Computed values

crystal & space group & functional & remark & energy of mixing from Hg3STe2 and Zn3STe2 in the P3m1 structure [meV/atom] \\
\hline
Zn$_4$Hg$_5$S$_3$Te$_6$ & P1, no. 1 & rSCAN & doubtful: it includes the strain energy of another functional's geometry & 11.28 \\